DFT results

[r2SCAN+rVV10] bilayer MgAl2S4: normal stiffness = 43.3 GPa/nm, shear stiffness K_s = 12.0 GPa/nm, interlayer gap d_gap (nucleus to nucleus) = 3.25 angstrom
[r2SCAN+rVV10 with HSE06 band edges] cubic MgS(100)/rock-salt LiF(100) interface, lattice match 2: valence band discontinuity ΔE_v (positive if higher in MgS) = 4.62 eV, conduction band discontinuity ΔE_c (positive if higher in MgS) = -3.40 eV
[r2SCAN+rVV10 with HSE06 band edges] cubic ZnS(110)/orthorhombic LaAsTe(001) interface: valence band discontinuity ΔE_v (positive if higher in ZnS) = -2.07 eV, conduction band discontinuity ΔE_c (positive if higher in ZnS) = 0.875 eV
[r2SCAN+rVV10] Pnma Co2Si(100) on P2/c InTaO4(010) (remark: this method failed a lab check: work of separation): separation work = 2.19 J/m²
[r2SCAN+rVV10] I4/mmm In(110) on Pm-3m Mg3NF3(100), fit 2: minimum distance across the interface d_min = 2.45 angstrom, interface dipole (ID) = 1.41 eV
[HSE06 + SOC] InP/Zn0.0625Mg0.9375Se on ZnSe0.3125Te0.6875(110): valence band discontinuity ΔE_v (positive if higher in InP) = 1.35 eV, calculated band gap E_g of InP = 1.23 eV, calculated band gap E_g of Zn0.0625Mg0.9375Se = 3.35 eV
[r2SCAN+rVV10 with HSE06 band edges] hexagonal Pt2B(0001)/cubic CdSe(110) Schottky contact (remark: this method failed a lab check: a barrier's change between two metals on one substrate): n-type barrier height = 0.000640 eV, p-type barrier height = 1.39 eV
[r2SCAN+rVV10] Ni(001)/rutile-type TiO2(100) stack: interfacial separation = 1.46 angstrom
[DFT-PBEsol] rocksalt lanthanum monotelluride (Fm-3m): volumetric mass density = 6.78 g/cm^3, decomposition energy (negative if stable) = -102 meV per atom, density of states at the Fermi energy = 0.72 per eV per atom; vs experimental value: density 6.68 g/cm³ (cubic, theoretical density)
[r2SCAN+rVV10] hexagonal InN(11-20)/rock-salt KH(110) interface: separation work = 1.12 J/m², minimum distance across the interface d_min = 1.91 angstrom, interface dipole (ID) = 3.08 eV
[r2SCAN+rVV10] BN/WSi2N4 heterobilayer: interlayer binding energy per unit area = 19.4 meV/Å^2, interlayer spacing = 3.31 angstrom, interfacial dipole shift = -0.0372 eV
[r2SCAN+rVV10] trigonal MgI2(0001)/orthorhombic KCuO2(010) interface, lattice match 2: separation work = 0.131 J/m², minimum distance across the interface d_min = 3.44 angstrom, interface dipole (ID) = 0.225 eV
[r2SCAN+rVV10] trigonal BaMg2P2(0001)/tetragonal BaSe3(101) interface: separation work = 0.775 J/m², minimum distance across the interface d_min = 2.32 angstrom, interface dipole (ID) = -0.0123 eV
[r2SCAN+rVV10] P63/mmc Zr(0001) on R-3 Zn2SiO4(21-31): minimum distance across the interface d_min = 2.08 angstrom, interface dipole (ID) = 0.407 eV
[r2SCAN+rVV10 with HSE06 band edges] orthorhombic FeAl3Si2(110)/tetragonal K2MgH4(001) Schottky contact (remark: this method failed a lab check: a barrier's change between two metals on one substrate): n-type barrier height = 2.01 eV, p-type barrier height = 2.59 eV
[r2SCAN+rVV10] tetragonal ZnSnP2(101)/hexagonal MoSe2(0001) interface: separation work = 0.222 J/m², minimum distance across the interface d_min = 3.14 angstrom, interface dipole (ID) = 0.0277 eV
[r2SCAN+rVV10] Cu(001)/CaWO4(001) stack: interfacial separation = 2.10 angstrom
[r2SCAN+rVV10] fcc Al(100)/orthorhombic SrZrO3(010) interface (remark: this method failed a lab check: work of separation): separation work = 1.31 J/m²
[HSE06 + SOC] interface of Cd0.3125Zn0.6875Se with Zn0.5625Mg0.4375S0.3125Se0.6875 (substrate: Zn0.875Cd0.125Se(001)): conduction band discontinuity ΔE_c (positive if higher in Zn0.5625Mg0.4375S0.3125Se0.6875) = 0.498 eV, valence band discontinuity ΔE_v (positive if higher in Cd0.3125Zn0.6875Se) = 0.562 eV, calculated band gap E_g of Cd0.3125Zn0.6875Se = 1.90 eV, calculated band gap E_g of Zn0.5625Mg0.4375S0.3125Se0.6875 = 2.96 eV
[r2SCAN+rVV10] zinc-blende AlSb(110)/trigonal SiO2(10-11) interface, lattice match 2: minimum distance across the interface d_min = 1.70 angstrom
[r2SCAN+rVV10 with HSE06 band edges] Pm-3m HoTl(100) on I4/mmm Ba2PbO4(001) (remark: this method failed a lab check: a barrier's change between two metals on one substrate; 4f levels left out): n-type barrier height = -0.182 eV, p-type barrier height = 2.59 eV
[r2SCAN+rVV10 with HSE06 band edges] P-4m2 HgCdTe2(001) [zincblende (100)] on Pm-3m SrZrO3(100): valence band discontinuity ΔE_v (positive if higher in HgCdTe2) = 1.58 eV, conduction band discontinuity ΔE_c (positive if higher in HgCdTe2) = -2.84 eV
[r2SCAN+rVV10] C2/m Ca3V2O8(100) on Cmc21 Si2N2O(110): separation work = 1.95 J/m², minimum distance across the interface d_min = 1.63 angstrom, interface dipole (ID) = -1.45 eV
[r2SCAN+rVV10 with HSE06 band edges] I41md NbP(103) on Pnma ThSe2(001) (remark: this method failed a lab check: a barrier's change between two metals on one substrate): n-type barrier height = 0.716 eV, p-type barrier height = 0.335 eV
[r2SCAN with HSE06 band edges] W on AlAs(001) (remark: this method failed a lab check: a barrier's change between two contacts on one III–V crystal; this method failed a lab check: a barrier's change between two nitrides or other such compounds on Si or Ge): n-type barrier height = 1.08 eV, p-type barrier height = 0.909 eV
[r2SCAN+rVV10] cubic RbCl(100)/orthorhombic Ag2GeO3(001) interface: separation work = 0.631 J/m², minimum distance across the interface d_min = 2.48 angstrom, interface dipole (ID) = -2.35 eV
[r2SCAN+rVV10] MoSTe on SbI3: interlayer binding energy per unit area = 12.9 meV/Å^2, interlayer spacing = 3.87 angstrom, interfacial dipole shift = -0.0116 eV
[HSE06 + SOC] interface of Ge with Ga0.875Al0.125As (substrate: Ge(110)) (remark: this method failed a lab check: barrier for electrons): conduction band discontinuity ΔE_c (positive if higher in Ga0.875Al0.125As) = 0.0510 eV
[HSE06 with spin-orbit coupling where it matters, at 300 K] orthorhombic barium zinc oxysulfide (Cmcm): hole density-of-states effective mass (HSE06) = 1.02 m₀
[HSE06 with r2SCAN's spin-orbit shift] MoSeS/WSSe heterobilayer: calculated band gap E_g of WSSe = 1.90 eV, calculated band gap E_g of MoSeS = 1.94 eV
[r2SCAN+rVV10] α-Ga(111)/orthorhombic CuTe(001) interface: separation work = 0.608 J/m², minimum distance across the interface d_min = 2.73 angstrom, Φ(Ga) − Φ(CuTe) = -0.185 eV
[r2SCAN+rVV10] Re(0001)/MoC(10−11) stack: ideal work of separation (W_sep) = 4.62 J/m², adhesion work (no more than twice the surface energy of the metal) = 4.62 J/m², wetting angle = 63.8 °, interfacial separation = 2.14 angstrom